Computed values

At the HSE06+rVV10 on r2SCAN+rVV10 geometries level, one Rh atom on free-standing pristine graphene, at 6% biaxial tension (remark: the same calculation in r2SCAN+rVV10 missed its lab check) shows a binding energy (at its deepest site, against the free atom, positive if bound) of 1.89 eV and an energy relative to the free atom (at the transition state for passing through) of 2.03 eV. According to B2GP-PLYP-D3(BJ)//ωB97X-D3(BJ), the gas-phase dissociative electron attachment e⁻ + RhCp(C4H6) → Rh(C4H6) + Cp⁻ (ligand: butadiene) (remark: not checked against measurements) has a thermochemical threshold energy at 0 K of 2.98 eV.